Computed values

| formula | space group | case | theory | remark | result | observed |
|---|---|---|---|---|---|---|
| beta-diplatinum silicide | - | - | BEEF-vdW | - | mean density of states in a window of roughly ±0.4 eV centred on EF 0.213 states/eV per atom | - |
| stannite Cu2CdGeSe4 | I-42m | Pb substituting for Cd, 1 in 4 | r2SCAN meta-GGA | - | cell length a 5.864 Å; unit-cell parameter c 10.96 Å; mean dopant-site bond length (CN = 4) 2.891 Å; atomic volume change ΔΩ/Ω0 2.017 % | - |
| Au2In | I4/mcm | (101) surface, 13.6 Å film | DFT-LDA | doubtful: it includes the strain energy of another functional's geometry | surface formation energy 1.02 J m⁻² | - |
| ordered Sr₀.₈Ca₀.₂Te(110) slab | I4/mmm | 6.6 Å film | DFT-LDA | doubtful: it includes the strain energy of another functional's geometry | surface formation energy 0.42 J m⁻² | - |
| intermetallic Ti₂NbCo₆Al₃ | Pmm2 | Mg substitutional on Ti (next to 4 Al and 8 Co), 1 in 8 | GAM | - | mean density of states in a window of roughly ±0.4 eV centred on EF 0.757 states/eV per atom | - |
| MnAgIn2Se4 | I-42m | - | r2SCAN meta-GGA | - | net magnetization 0.54 μB/atom | - |
| ordered V₃Sn₀.₅Ge₀.₅ | Pm3̄ | Sb substitutional on Sn, 1 in 4 | rVV10 | - | mean density of states in a window of roughly ±0.4 eV centred on EF 1.303 states/eV per atom | - |
| ThPt₂B₂C(100) slab | I4/mmm | 7.6 Å film | r2SCAN meta-GGA | - | mean density of states in a window of roughly ±0.2 eV centred on EF 0.649 states/eV per atom | - |
| intermetallic La₃YPt₈ | Cm | Cu substitutional on Pt (site 1 of 4), 1 in 24 | DFT (PBEsol) | - | mean density of states in a window of roughly ±0.4 eV centred on EF 0.496 states/eV per atom | - |
| Sc₂PBi(112̄0) slab | R3m | 3.7 Å film | HSE06 hybrid DFT | doubtful | calculated minimum direct band gap 0.354 eV | - |
| LaFeAl11 | P-1 | neutral Al interstitial, 26-atom cell, from the pure elements | rSCAN | doubtful: it includes the strain energy of another functional's geometry | formation energy E_f 2.46 eV | - |
| L12 FePd₃(311) slab | - | 6.9 Å film | DFT (PBEsol) | - | calculated electronic band gap 0.00 eV | bulk FePd3 (Pm-3m): band gap = 0 eV (a metal, no gap) |